Simulation summary

crystal & case & method & remark & ΔH$_{sub}$(298 K) [kJ mol⁻¹] \\
\hline
solid Bi(iPr)3 & molecular crystal, space group Pc, 2 formula units per primitive cell & rev-vdW-DF2 & this method missed its lab check on differences between like compounds; this functional's sublimation energies depend on the pseudopotentials & 79.2 \\